Sc₄AgIn (space group C2/m)
functional: r2SCAN
Sc 3d orbital occupancy per atom: 1.8
Sc 3d-band center vs. EF (occupied states): -1.30 eV
Ag 4d orbital occupancy per atom: 9.7
Ag 4d-band center vs. EF (occupied states): -5.27 eV
In 5s orbital occupancy per atom: 1.3
In 5s-band center vs. EF (occupied states): -5.89 eV

SrMgCu (space group Immm)
functional: r2SCAN
Cu 3d orbital occupancy per atom: 9.9
Cu 3d-band center vs. EF (occupied states): -2.91 eV

CuRuTeO₆ (space group C2/c)
functional: r2SCAN+U
Te 5p orbital occupancy per atom: 1.2
Te 5p-band center vs. VBM (occupied states): -6.98 eV
O 2p orbital occupancy per atom: 4.9
O 2p-band center vs. VBM (occupied states): -4.25 eV

Ni₂InO₄ (space group Fd-3m)
functional: r2SCAN+U
Ni 3d orbital occupancy per atom: 8.1
Ni 3d-band center vs. EF (occupied states): -3.05 eV
In 5s orbital occupancy per atom: 0.6
In 5s-band center vs. EF (occupied states): -5.52 eV
In 5p orbital occupancy per atom: 0.7
In 5p-band center vs. EF (occupied states): -4.08 eV

ErCoGa5 (space group P4/mmm)
functional: r2SCAN
Er 5d orbital occupancy per atom: 2.6
Er 5d-band center vs. EF (occupied states): -3.11 eV
Co 3d orbital occupancy per atom: 8.0
Co 3d-band center vs. EF (occupied states): -1.85 eV
Ga 4s orbital occupancy per atom: 1.1
Ga 4s-band center vs. EF (occupied states): -6.68 eV

FeTi6S12 (space group C2/m)
functional: r2SCAN
Fe 3d orbital occupancy per atom: 6.4
Fe 3d-band center vs. EF (occupied states): -3.70 eV
Ti 3d orbital occupancy per atom: 2.7
Ti 3d-band center vs. EF (occupied states): -3.57 eV
S 3p orbital occupancy per atom: 4.6
S 3p-band center vs. EF (occupied states): -3.66 eV

C₁₄H₁₆N₂O₂ (space group C2/c)
functional: r2SCAN+rVV10
C 2p orbital occupancy per atom: 2.7
C 2p-band center vs. VBM (occupied states): -5.33 eV
H 1s orbital occupancy per atom: 0.6
H 1s-band center vs. VBM (occupied states): -6.37 eV
O 2p orbital occupancy per atom: 4.2
O 2p-band center vs. VBM (occupied states): -5.32 eV

GdRhSi3 (space group I4mm)
functional: r2SCAN
Gd 5d orbital occupancy per atom: 2.2
Gd 5d-band center vs. EF (occupied states): -3.40 eV
Gd 4f orbital occupancy per atom: 7.1
Gd 4f-band center vs. EF (occupied states): -5.50 eV
Rh 4d orbital occupancy per atom: 8.4
Rh 4d-band center vs. EF (occupied states): -3.82 eV